DFT results

Hf4C3N in R-3m; G0W0 from r2SCAN; lifetime of electrons at 2 eV by G0W0: 11.2 fs; inelastic mean free path of electrons at 2 eV by G0W0: 10.2 nm; inelastic mean free path of electrons at 5 eV by G0W0: 1.8 nm; lifetime of holes at 2 eV by G0W0: 18.6 fs; inelastic mean free path of holes at 2 eV by G0W0: 10.5 nm
ScAg2Al in Fm-3m, #225; G0W0 from r2SCAN; lifetime of electrons at 2 eV by G0W0: 7.6 fs; inelastic mean free path of electrons at 2 eV by G0W0: 1.88 nm; inelastic mean free path of electrons at 5 eV by G0W0: 0.6 nm; lifetime of holes at 2 eV by G0W0: 5.2 fs; inelastic mean free path of holes at 2 eV by G0W0: 4.9 nm